Simulation summary

Calculations on the Sc-Zr-Rh-Cu compound ScZrRhCu in F-43m with r²SCAN yield a reflectivity at 450 nm of 30 %, a reflectivity at 550 nm of 43 %, a reflectivity at 633 nm of 48 % and a reflectivity at 650 nm of 48 %.